DFT results

Formula  Space group  Theory  Result
SnTeS4  P2/m  r2SCAN+D3(BJ)  heat of formation -0.3 eV atom⁻¹
AuSbAs2  I-42d  DFT-PBEsol  bulk elastic modulus 66 GPa